Calculated properties

We ran r²SCAN on the (110) surface of Pt2B [Pnnm] (ending in Pt over Pt and 2 B) and found that its surface energy is 1.57 J/m².

We ran r²SCAN on SmAuAl(001) surface [Pnma] (outermost layer Sm, subsurface Au) and found that its surface energy is 1.45 J/m².

When the (10-12) surface of HgTe [P3221] (ending in Te over Hg3Te) is calculated with r2SCAN+rVV10, the surface energy is 0.32 J/m².

When TmCd₃(010) surface [Cmcm] (outermost layer Cd, subsurface Tm) is calculated with r²SCAN, the surface energy is 0.94 J/m².